Computed values

## Zn₄S₃Te in R3m, ε_[0001] = -4.5%, uniaxial
PBE0 results
lowest zone-center optical phonon frequency (negative if imaginary): 40.77 cm-1

## Mg₃Zn₃GeSe₈ in C2/m
GGA-PBEsol results
average DOS within approximately ±0.4 eV of the Fermi level: 0.292 states/eV per atom

## VNiGa₂ in P4/mmm
r2SCAN-L results
average DOS within approximately ±0.2 eV of the Fermi level: 0.540 states/eV per atom
mean magnitude of the group velocity on the Fermi surface: 3.453 10⁵ m/s

## Cd4SSe2Te in R3m
optB88-vdW results
average DOS within approximately ±0.2 eV of the Fermi level: 0.191 states/eV per atom